Simulation summary

SevenNet-l3i5 (machine-learned potential) predicts that CoTa4Nb5 (space group P4/mmm) (remark: without LO-TO splitting) has a highest optical phonon frequency at Γ of 183 cm⁻¹.
PBEsol predicts that Co8W3Mn (space group P-4m2) (remark: without LO-TO splitting) has a highest optical phonon frequency at Γ of 428 cm⁻¹.
PET-OMAD-S+D3(BJ) (machine-learned potential) predicts that C20H8S2 (space group P21/c) (at 1.5 GPa) (remark: without LO-TO splitting) has a highest optical phonon frequency at Γ of 3114 cm⁻¹.
PET-MAD-S 1.6 (machine-learned potential) gives SnInHf (space group Cmcm) (remark: without LO-TO splitting) a highest optical phonon frequency at Γ of 176 cm⁻¹.
PET-OMat-S (machine-learned potential) predicts that Al3Rh2Ru (space group P4/mmm) (remark: without LO-TO splitting) has a highest optical phonon frequency at Γ of 372 cm⁻¹.
PBEsol gives B2PAs (space group R3m) (remark: without LO-TO splitting) a highest optical phonon frequency at Γ of 774 cm⁻¹.
rVV10 gives Ir2PtPd (space group P4/mmm) (remark: without LO-TO splitting) a highest optical phonon frequency at Γ of 194 cm⁻¹.
MACE-MPA-0 (machine-learned potential) gives Mo4GeC2As (space group P-6m2) (remark: without LO-TO splitting) a highest optical phonon frequency at Γ of 392 cm⁻¹.
PET-OMat-S (machine-learned potential) gives In2AuPt3Ce4 (space group Amm2) (remark: without LO-TO splitting) a highest optical phonon frequency at Γ of 153 cm⁻¹.
SevenNet-0 (machine-learned potential) gives ScNb2Mg2 (space group I4/mmm) (remark: without LO-TO splitting) a highest optical phonon frequency at Γ of 243 cm⁻¹.
MACE-MPA-0 (machine-learned potential) gives sodium trichlorostannate (NaSnCl3) (space group Cm) (remark: without LO-TO splitting) a highest optical phonon frequency at Γ of 195 cm⁻¹.
PBEsol predicts that BiCa2I (space group R-3m) (remark: without LO-TO splitting) has a highest optical phonon frequency at Γ of 196 cm⁻¹.
SOGGA gives Zr2CdAl (space group P4/mmm) (remark: without LO-TO splitting) a highest optical phonon frequency at Γ of 318 cm⁻¹.
SevenNet-0 (machine-learned potential) predicts that HgCu2SiSeTe3 (space group Cm) (remark: without LO-TO splitting) has a highest optical phonon frequency at Γ of 353 cm⁻¹.
LDA predicts that B2 WMo (space group Pm-3m) (remark: without LO-TO splitting) has a highest optical phonon frequency at Γ of 187 cm⁻¹.
PBEsol predicts that NiPt2CoW2 (space group P4mm) (remark: without LO-TO splitting) has a highest optical phonon frequency at Γ of 240 cm⁻¹.
PET-OMat-S (machine-learned potential) predicts that HfCo4Ge3 (space group I4/mmm) (remark: without LO-TO splitting) has a highest optical phonon frequency at Γ of 257 cm⁻¹.
PET-OMat-S (machine-learned potential) gives MnRu5Si4 (space group P4/mmm) (remark: not the ground state; without LO-TO splitting) a highest optical phonon frequency at Γ of 455 cm⁻¹.
MACE-MPA-0 (machine-learned potential) predicts that ZnPbSSe (space group P63mc) (remark: without LO-TO splitting) has a highest optical phonon frequency at Γ of 275 cm⁻¹.
rVV10 predicts that C13H17Br2N5O2Pt (space group P-1) (remark: without LO-TO splitting) has a highest optical phonon frequency at Γ of 3252 cm⁻¹.
WC predicts that Ba2In (space group P-62m) (remark: without LO-TO splitting) has a highest optical phonon frequency at Γ of 113 cm⁻¹.
SevenNet-l3i5+D3(BJ) (machine-learned potential) predicts that Pb2Zn3S4Se (space group I-4m2) (remark: without LO-TO splitting) has a highest optical phonon frequency at Γ of 292 cm⁻¹.
HSE06 predicts that CuRhLa2B2N2 (space group P-4m2) (remark: without LO-TO splitting) has a highest optical phonon frequency at Γ of 1063 cm⁻¹.
r2SCAN+D3(BJ) predicts that C24H20O4 (space group P21/c) (at 4 GPa) (remark: without LO-TO splitting) has a highest optical phonon frequency at Γ of 3277 cm⁻¹.